AlB2Fe5Nb2 [P4/mbm, No. 127] / r2SCAN / nearest-neighbour Fe–B distance: 2.05 Å / nearest-neighbour Fe–Al distance: 2.46 Å / nearest-neighbour Nb–B distance: 2.46 Å
Br6CdFe2I2 [P-3, No. 147] / r2SCAN+U+rVV10 / nearest-neighbour Fe–Br distance: 2.40 Å / nearest-neighbour Fe–I distance: 2.48 Å / nearest-neighbour Cd–Br distance: 2.78 Å